Q: What does r²SCAN give for NdRu2B2 in Fddd (remark: metallic, and in good metals electrons carry most of the heat)?
A: The B/G ratio is 3.07, the speed of longitudinal sound waves is 5.66 km s⁻¹, the speed of sound (transverse waves) is 2.70 km s⁻¹, the Debye sound velocity v_D is 3.04 km s⁻¹, the θ_D is 368 K and the minimum lattice thermal conductivity is 1.0 W/mK.

Q: What does r2SCAN+rVV10 give for SbTe₂Se₆ in C2/m (remark: metallic, and in good metals electrons carry most of the heat)?
A: The B/G ratio is 2.27, the speed of longitudinal sound waves is 2.96 km s⁻¹, the speed of sound (transverse waves) is 1.56 km s⁻¹, the Debye sound velocity v_D is 1.75 km s⁻¹, the θ_D is 172 K and the minimum lattice thermal conductivity is 0.37 W/mK.

Q: What does r²SCAN give for Cs₂H₂SiP₄O₁₄ in P1̄?
A: The B/G ratio is 2.10, the speed of longitudinal sound waves is 3.56 km s⁻¹, the speed of sound (transverse waves) is 1.92 km s⁻¹, the Debye sound velocity v_D is 2.15 km s⁻¹, the θ_D is 262 K and the minimum lattice thermal conductivity is 0.69 W/mK.

Task: estimate the r²SCAN result for Y4GaAsS2 in P2/m (remark: metallic, and in good metals electrons carry most of the heat).
Answer: B/G ratio 1.57, speed of longitudinal sound waves 5.34 km s⁻¹, speed of sound (transverse waves) 3.14 km s⁻¹, Debye sound velocity v_D 3.48 km s⁻¹, θ_D 362 K and minimum lattice thermal conductivity 0.79 W/mK

Q: What does r²SCAN give for ZrNb2Ir in F-43m (remark: metallic, and in good metals electrons carry most of the heat)?
A: The B/G ratio is 2.66, the speed of longitudinal sound waves is 5.17 km s⁻¹, the speed of sound (transverse waves) is 2.59 km s⁻¹, the Debye sound velocity v_D is 2.90 km s⁻¹, the θ_D is 333 K and the minimum lattice thermal conductivity is 0.85 W/mK.

Task: estimate the r2SCAN+U result for Zn3Fe4Mo6O24 in P-1.
Answer: B/G ratio 2.42, speed of longitudinal sound waves 4.43 km s⁻¹, speed of sound (transverse waves) 2.29 km s⁻¹, Debye sound velocity v_D 2.56 km s⁻¹, θ_D 317 K and minimum lattice thermal conductivity 0.87 W/mK

Task: estimate the r²SCAN result for HfTi3P4 in P3m1 (remark: metallic, and in good metals electrons carry most of the heat).
Answer: B/G ratio 1.52, speed of longitudinal sound waves 6.90 km s⁻¹, speed of sound (transverse waves) 4.08 km s⁻¹, Debye sound velocity v_D 4.52 km s⁻¹, θ_D 533 K and minimum lattice thermal conductivity 1.3 W/mK

Q: What does r2SCAN+rVV10 give for Bi₃Mg₂Sr₂ in C2/m?
A: The B/G ratio is 1.57, the speed of longitudinal sound waves is 3.28 km s⁻¹, the speed of sound (transverse waves) is 1.93 km s⁻¹, the Debye sound velocity v_D is 2.13 km s⁻¹, the θ_D is 199 K and the minimum lattice thermal conductivity is 0.39 W/mK.